First-principles data

DFT-LDA predicts that a 2D sheet of As2Se3 (arsenic(III) selenide) (space group R-3m) (1 layer) has an ionization potential of 5.24 eV.
HSE06 hybrid DFT predicts that the (110) surface of MgPb4SnS6 (space group P2/m) (10.8 Å film) has an ionization potential of 4.98 eV.
HSE06@PBE gives the (100) surface of matlockite-type BaFCl (8.9 Å film) an ionization potential of 7.42 eV.
r²SCAN+D3(BJ) gives a 2D sheet of ordered In0.25Ga0.75Se (space group Cm) (1 layer) (remark: doubtful) an ionization potential of 6.04 eV.
rVV10 gives a 2D sheet of BN (boron nitride) (space group P-6m2) (3 layers) an ionization potential of 5.82 eV.
DFT (PBE) gives the (100) surface of ordered Zr0.5Ti0.5O2 (space group C2) (7.3 Å film) an ionization potential of 7.61 eV.
DFT (PBE) gives the (110) surface of MgHf2N3I (space group P4/mmm) (4.5 Å film) an ionization potential of 4.84 eV.
DFT-LDA predicts that the (11-20) surface of In2GaSb3 (space group P3m1) (4.5 Å film) has an ionization potential of 4.87 eV.
PW91 predicts that the (11-20) surface of Li2HCl (space group R-3m) (5.0 Å film) has an ionization potential of 5.10 eV.
DFT (PBE) gives the (100) surface of Ga2AlPAs2 (space group I-4m2) (7.9 Å film) an ionization potential of 5.20 eV.
DFT (PBE) gives a neutral Mo-on-W antisite (site 1 of 2) in a sheet of W2MoS6 (27-atom cell) an ionization potential of 5.68 eV.
DFT (PBE) gives the (11-20) surface of Ga2CS (space group R3m) (5.3 Å film) an ionization potential of 4.91 eV.